DFT results

Calculations on a neutral Mn vacancy defect in LaMnSi (P4/nmm) (periodic cell with 24 atoms) with DFT-PBEsol yield a mean radial displacement of the defect's first coordination shell (positive outward) of -0.294 Å and a greatest distance moved by any host atom of 0.396 Å.
Calculations on a neutral P-on-Ga antisite in Al3GaP4 (P-43m) (32-atom cell) with DFT-PBE yield a mean radial displacement of the defect's first coordination shell (positive outward) of 0.031 Å and a greatest distance moved by any host atom of 0.031 Å.
Calculations on a neutral N vacancy defect (next to 1 Al and 3 Ga) in ordered Ga$_{0.5}$Al$_{0.5}$N (P3m1) (periodic cell with 32 atoms) with DFT-PBE yield a mean radial displacement of the defect's first coordination shell (positive outward) of -0.059 Å and a greatest distance moved by any host atom of 0.086 Å.
Calculations on neutral antisite Te on the Se sublattice (site 2 of 2) in Cd$_{3}$SeTe$_{2}$ (P3m1) (periodic cell with 36 atoms) with DFT-PBEsol yield a mean radial displacement of the defect's first coordination shell (positive outward) of 0.132 Å and a greatest distance moved by any host atom of 0.158 Å.
With DFT-PBEsol, we obtain for a neutral Ge vacancy defect (next to 6 Fe and 3 Hf) in HfFeGe (P31m) (periodic cell with 27 atoms) a mean radial displacement of the defect's first coordination shell (positive outward) of -0.140 Å and a greatest distance moved by any host atom of 0.597 Å.
Calculations on a neutral Ca vacancy in CaZn2Sb2 (P-3m1) (30-atom cell) with DFT-PBEsol yield a mean radial displacement of the defect's first coordination shell (positive outward) of -0.126 Å and a greatest distance moved by any host atom of 0.127 Å.
Calculations on a neutral Si vacancy defect (site 2 of 2) in ZrSi$_{5}$N$_{8}$ (I-4) (periodic cell with 28 atoms) with DFT (LDA) (remark: doubtful: the cell, or its vacuum, may be too small for this result) yield a mean radial displacement of the defect's first coordination shell (positive outward) of 0.638 Å and a greatest distance moved by any host atom of 1.092 Å.
With DFT-r2SCAN, we obtain for a neutral Mo vacancy defect in K$_{2}$MoO$_{4}$ (Fd-3m) (periodic cell with 28 atoms) a mean radial displacement of the defect's first coordination shell (positive outward) of -0.478 Å and a greatest distance moved by any host atom of 0.478 Å.